r²SCAN+rVV10 predicts that a (0001) slab of tungsten diselenide (WSe2) (space group P-6m2) (terminated by Se over W, Se, Se, W, Se and Se, from the bulk band edges) has an electron affinity χ of 3.88 eV. In the lab, WSe2 (P63/mmc) shows an electron affinity of 4 eV (n-type). HSE gives the (100) surface of La2Si3O9 (space group C2/m) (ending in O over LaO, from the bulk band edges) an electron affinity χ of 0.73 eV. r²SCAN gives the orthorhombic calcium titanate(010) surface (space group Pnma) (terminated by CaO over O, from the bulk band edges) an electron affinity χ of 1.60 eV. r²SCAN predicts that the LaCu2O4(211) surface (space group I41/a) (terminated by O over LaO, from the bulk band edges) has an electron affinity χ of 4.42 eV. r²SCAN gives the Ho2ZnS4(001) surface (space group Pnma) (terminated by Zn over a half layer of S, S and 4 Ho, from the bulk band edges) (remark: 4f levels left out) an electron affinity χ of 3.61 eV. HSE gives the Ca3Al2P4(110) surface (space group C2/c) (terminated by Ca over P, from the bulk band edges) an electron affinity χ of 1.87 eV. HSE predicts that a (100) slab of dibarium silicide (Ba2Si) (space group Pnma) (terminated by Ba over Ba, from the bulk band edges) has an electron affinity χ of 1.54 eV. r²SCAN+U predicts that the (100) surface of perovskite FeTiO3 (space group Pnma) (ending in 2 O over O, from the bulk band edges) has an electron affinity χ of 3.91 eV. HSE gives the MgCd4Se5(01-120) surface (space group R3m) (terminated by MgCd4Se5 over MgCd4Se5, from the bulk band edges) an electron affinity χ of 4.51 eV. HSE predicts that the BaCu2Te2(001) surface (space group Pnma) (terminated by Ba over Te, from the bulk band edges) has an electron affinity χ of 2.14 eV. HSE predicts that a (010) slab of indium gallium zinc oxide (ZnInGaO4) (space group Cmcm) (terminated by 2 O over ZnGa, from the bulk band edges) has an electron affinity χ of 6.50 eV. r²SCAN gives a (100) slab of C2AS (Ca2Al2SiO7) (space group P21) (terminated by a half layer of Ca over Ca, from the bulk band edges) an electron affinity χ of -1.37 eV. HSE predicts that a (001) slab of nickel aluminate (NiAl2O4) (space group P4122) (terminated by a half layer of Al over NiAlO4, from the bulk band edges) has an electron affinity χ of 1.42 eV. HSE predicts that a (110) slab of hafnium titanate (HfTiO4) (space group I41md) (terminated by 2 O over HfTi, from the bulk band edges) has an electron affinity χ of 4.43 eV. HSE predicts that the (111) surface of CuIrF6 (space group P-1) (ending in half a plane of F over 2 F and CuIr, from the bulk band edges) has an electron affinity χ of 6.55 eV. HSE predicts that the BiHP4O12(001) surface (space group P-1) (terminated by O over O and PO, from the bulk band edges) has an electron affinity χ of 3.22 eV. HSE predicts that the cubic perovskite barium titanate(110) surface (terminated by a half layer of O over BaTiO, from the bulk band edges) has an electron affinity χ of 3.69 eV. When BaTiO3 (P4mm) is measured, the electron affinity is 3.82 eV. r²SCAN predicts that the (110) surface of La2O(CN2)2 (space group C2/c) (ending in N over C, from the bulk band edges) has an electron affinity χ of 2.25 eV. r²SCAN gives the SnGeO4(010) surface (space group Cmmm) (terminated by O over SnGeO2, from the bulk band edges) an electron affinity χ of 6.22 eV. HSE gives the MgRu2O8(001) surface (space group P1) (terminated by O over O and Ru, from the bulk band edges) an electron affinity χ of 5.85 eV. HSE gives the (11-1) surface of CsSbO2 (space group C2/c) (ending in O over Sb, from the bulk band edges) an electron affinity χ of 1.87 eV. r²SCAN predicts that the (110) surface of β-MoO3 (space group P21/c) (ending in 2 O over Mo2O3, from the bulk band edges) has an electron affinity χ of 5.88 eV. As measured, MoO3 (Pnma) has an electron affinity of 6.4 eV. r²SCAN predicts that the (10-11) surface of Ca3SeS2 (space group P-3m1) (ending in half a plane of Se over Ca, from the bulk band edges) has an electron affinity χ of 2.81 eV. r²SCAN gives the (01-12) surface of Ba4TiRu3O12 (space group R-3m) (ending in BaO over BaO2, from the bulk band edges) an electron affinity χ of 2.54 eV.